Simulation summary

compound, case, functional, remark, result
the reaction Ru(dmpd)2* → Ru(CH3C(CH2)CHC(CH2)CH2)(dmpd)* + H* on Ru(10-15) precovered with 5.9 O per nm², "1.69 nm² cell, dmpd: 2,4-dimethylpentadienyl", RPBE//rev-vdW-DF2, "the layer rearranges into a higher form than its reference, and a lower one may exist; the search may have missed a lower arrangement of the layer; the reactant is unbound in this method, so this means little", Ea from the adsorbed reactant 0.36 eV
reaction RuCl2(CO)3* → RuCl(CO)3* + Cl* on Ru/Si-terminated CsCl-type RuSi(110) with 3.1 N(CH3)2 per nm² preadsorbed, cell cross-section 0.97 nm^2, RPBE//rev-vdW-DF2, "the surface itself rearranges; the barrier may be too high, as the path starts above the reactants' lowest state", Ea from the adsorbed reactant 1.07 eV
the reaction N2* → 2 N* on Mo(321) precovered with 12.6 NH per nm², 1.11 nm² cell, r2SCAN+rVV10//rev-vdW-DF2, "the same calculation in rev-vdW-DF2 missed its lab check on clean surfaces' barriers; the barrier may be too high, as the path starts above the reactants' lowest state; the layer rearranges into a higher form than its reference, and a lower one may exist", "Ea from the adsorbed reactant 0.92 eV; transition-state energy relative to the separately adsorbed products 3.03 eV; coverage-induced shift of the transition-state energy from its clean-surface value, both relative to the gas phase 1.96 eV"
reaction Rh(CH2CHCH2)* → Rh* + CH2CHCH2* on Si-terminated MnP-type RhSi(011) (axes b < a < c) precovered with 15.2 Si per nm², cell cross-section 1.58 nm^2, rev-vdW-DF2, this method missed its lab check on clean surfaces' barriers; the saddle has no imaginary mode on a rigid slab; the surface itself rearranges, Ea from the adsorbed reactant 0.49 eV; transition-state energy relative to the separately adsorbed products 0.60 eV
reaction (MeCp)* → cyclo[C(CH3)CHCCHCH]* + H* on Al-terminated D023-ZrAl3(110), -, rev-vdW-DF2, this method missed its lab check, Ea from the adsorbed reactant 1.25 eV
SiI2N(CH3)2* → SiIN(CH3)2* + I* on the Sc/Si-terminated ScSi(010) surface (lattice constants c < a < b), -, RPBE//rev-vdW-DF2, the saddle is mainly another motion than the bond's breaking; a reactant or product has no intact minimum, Ea from the adsorbed reactant 0.07 eV
Mo(CO)6(ads) → Mo(CO)5(ads) + CO(ads) on Si-terminated MoSi2(112) (tetragonal phase) precovered with 4.8×10¹⁴ CH3 per cm², cell cross-section 1.65 nm^2, RPBE//rev-vdW-DF2, "the surface itself rearranges; the layer rearranges into a higher form than its reference, and a lower one may exist; the reactant is unbound in this method, so this means little", Ea from the adsorbed reactant 4.79 eV
the reaction AlH(CH3)2* → Al(CH3)2* + H* on Al/Ni-terminated NiAl(110) precovered with 2.4 acac per nm², "1.64 nm² cell, acac: acetylacetonate", r2SCAN+rVV10//rev-vdW-DF2, the same calculation in rev-vdW-DF2 missed its lab check on clean surfaces' barriers; an adsorbed state may be short-lived, Ea from the adsorbed reactant 0.02 eV